Computed values

With r2SCAN, we obtain for La$_{3}$MgCo$_{8}$ [#160] a formation energy of 0.08 eV per atom.

Calculations on CoGa [#12] with r2SCAN yield a plasma frequency of 2.94 eV, a rms Fermi velocity of 3.19 ×10⁵ m/s, a resistivity times mean free path of 20.3 ×10⁻¹⁶ Ω m², a lowest plasma frequency of 1.50 eV, a highest plasma frequency of 3.71 eV and a resistivity times mean free path along best axis of 12.3 ×10⁻¹⁶ Ω m².

Calculations on YAgMgF$_{6}$ [#102] with r2SCAN yield a distance to the next valence band of 0.00 eV.

With r2SCAN, we obtain for Sc2MgAl5 [Amm2] a plasma frequency of 4.46 eV, a rms Fermi velocity of 6.51 ×10⁵ m/s, a resistivity times mean free path of 17.4 ×10⁻¹⁶ Ω m², a lowest plasma frequency of 4.19 eV, a highest plasma frequency of 4.61 eV and a resistivity times mean free path along best axis of 14.8 ×10⁻¹⁶ Ω m².